formula  space group  case  theory  remark  formation energy [eV]  expt.
MoZrS4  P-6m2, hexagonal  Vac_{S}^0 (next to 3 Mo), 24-atom supercell, referenced to the pure elements  PBE+D3(BJ)  -  3.69  -
ReSTe  I-4m2  neutral Te vacancy, 24-atom cell, from the pure elements  DFT (PBE)  -  2.22  -
InAl3N4  Pm-3m, cubic  Vac_{N}^0 (next to 6 Al), 32-atom supercell, referenced to the pure elements  revPBE+D3(BJ)  doubtful: it includes the strain energy of another functional's geometry  5.85  -
PbZnPdRu  P4mm, tetragonal  Pd_{Zn}^0, 32-atom supercell, referenced to the pure elements  DFT (PBEsol)  -  0.68  -
Hf3Si3P8  Imm2, orthorhombic  P_{i}^0, 28-atom supercell, referenced to the pure elements  PET-MAD-S 1.6 (machine-learned potential)  -  1.39  -
ZnBe5O6  Cm, monoclinic  Vac_{Be}^0 (site 5 of 5), 36-atom supercell, referenced to the pure elements  MACE-MPA-0 (machine-learned potential)  -  7.06  -
Al2GaInSe6  P1, triclinic  Ga_{i}^0, 30-atom supercell, referenced to the pure elements  DFT (PBE)  doubtful: it includes the strain energy of another functional's geometry  1.19  -
potassium metaniobate  Pm, monoclinic  Vac_{O}^0 (6-fold site), 30-atom supercell, referenced to the pure elements  DFT-LDA  doubtful: it includes the strain energy of another functional's geometry  4.87  -
PdNi3Ge2Si2  Pm  neutral Pd vacancy, 32-atom cell, from the pure elements  DFT (r2SCAN)  doubtful: it includes the strain energy of another functional's geometry  1.90  -
rhombohedral graphite (carbon)  -  Vac_{C}^0, in-plane strain: -0.75% biaxial, plane: (0001), cell size: 32 atoms, μ_i = μ_i(pure element)  DFT-LDA  doubtful: it includes the strain energy of another functional's geometry  8.23  C (graphite, P63/mmc): vacancy formation energy 7 eV
YScO3  C2/m, monoclinic  Vac_{Y}^0, 30-atom supercell, referenced to the pure elements  DFT (PBE)  doubtful: it includes the strain energy of another functional's geometry  12.53  -
Cs2HF  R-3m  neutral Cu interstitial, 28-atom cell, from the pure elements  DFT (PBEsol)  -  1.92  -